Calculated properties

crystal & symmetry & theory & result \\
\hline
Ba6Nb5S17 & P1 & r2SCAN & density 4.32 g/cm^3; E$_{compound}$ − E$_{competing}$ phases 32 meV atom⁻¹; cohesive energy (E$_{coh}$) 5.11 eV per atom \\
trigonal CdMg$_{2}$O$_{3}$ & P-3m1, trigonal & r2SCAN & density 5.49 g/cm^3; E$_{compound}$ − E$_{competing}$ phases 53 meV atom⁻¹; cohesive energy (E$_{coh}$) 4.52 eV per atom \\
cubic Hf$_{3}$CaN$_{4}$ & Pm-3m, cubic & r2SCAN & density 10.93 g/cm^3; E$_{compound}$ − E$_{competing}$ phases 95 meV atom⁻¹; cohesive energy (E$_{coh}$) 6.82 eV per atom; electronic DOS g(E$_{F}$) 0.18 per eV per atom \\
orthorhombic Sc$_{3}$AsS & Pnma, orthorhombic & r2SCAN & density 4.20 g/cm^3; E$_{compound}$ − E$_{competing}$ phases 11 meV atom⁻¹; cohesive energy (E$_{coh}$) 5.07 eV per atom; electronic DOS g(E$_{F}$) 0.71 per eV per atom \\